{"compound": "CsK3Te2", "space_group": "P-4m2", "system": "with the lattice vectors of CsK3Se2", "method": "B1WC", "calculated E_gap [eV]": 2.99}
{"compound": "In7P3As3Sb", "space_group": "R3m", "method": "HISS+SOC", "calculated E_gap [eV]": 0.00}
{"compound": "Sc3GaSe4Te2", "space_group": "C2", "method": "HSE12s", "calculated E_gap [eV]": 0.67}
{"compound": "Zr3Mn3Co3SiGe2", "space_group": "Imm2", "method": "HSE06", "calculated E_gap [eV]": 1.29}
{"compound": "CuZn2GaTe4", "space_group": "I-42m", "system": "on the lattice of CuCd2GaTe4", "method": "HSE06", "calculated E_gap [eV]": 1.20}
{"compound": "BaZn3", "space_group": "P4/mmm", "method": "HSE06", "calculated E_gap [eV]": 0.00}
{"compound": "Rh2CuAl3", "space_group": "P3m1", "method": "r2SCAN", "calculated E_gap [eV]": 0.00}
{"compound": "Ta2Ru2CN3", "space_group": "Pmm2", "method": "AM05", "calculated E_gap [eV]": 0.00}
{"compound": "Y2ZrN3", "space_group": "C2/m", "method": "HSE06", "calculated E_gap [eV]": 0.00}
{"compound": "AgCuZnGeTe4", "space_group": "I-4", "system": "ε_biax = +1.5% in the (001) plane", "method": "HSE12s", "remark": "doubtful", "calculated E_gap [eV]": 0.50}
{"compound": "Be2Zn2TeS3", "space_group": "Cm", "method": "HSE06", "calculated E_gap [eV]": 3.02}
{"compound": "CsKPdC2", "space_group": "P3m1", "method": "HSE06", "calculated E_gap [eV]": 2.51}
{"compound": "Ti2SnN", "space_group": "R3m", "method": "HSE12s", "calculated E_gap [eV]": 0.00}
{"compound": "c-BN", "system": "-1.2% [001] uniaxial strain", "method": "optB88-vdW", "calculated E_gap [eV]": 4.44, "lab value": "unstrained BN (zincblende, F-43m): band gap 6.4 eV (300 K, indirect)"}
{"compound": "Cd2Zn3Se5", "space_group": "R3m", "method": "r²SCANh", "calculated E_gap [eV]": 1.80}
{"compound": "C7Si", "space_group": "R3m", "method": "LDA", "calculated E_gap [eV]": 1.03}